H-passivated Si(100)-2×1 surface made up of H–Si–Si–H dimers, band of the C-N stretch of N bonded to C and Mo (mixed with the Mo-N stretch of N bonded to C and Mo; the 3rd highest in wavenumber of 3 such; 2 modes per cell) at the reacting site after the step Si-H* + Mo(NtBu)2(NMe2)2 → Si-Mo(NtBu)2(NMe2)* + HNMe2, simulation cell of 1.2 nm²
functional: rev-vdW-DF2
remark: not checked against measurements; the product may have lower forms
infrared intensity (per cell, field normal to the surface): 0.0 km/mol

a-SiO2 terminated by OH at an areal density of 4.1 nm⁻², band of the wag of CH2 bonded to two C (one mode per cell) at the reacting site after the step O-H* + O-Si(nPr)Cl2* → (O)2Si(nPr)Cl* + HCl (earlier: Si(nPr)Cl3 binds at O-H and loses Cl as HCl), simulation cell of 1.5 nm²
functional: r²SCAN+rVV10
remark: one small patch, and a learned potential made the glass; the product may have lower forms
share of the named motion in the band: 69 %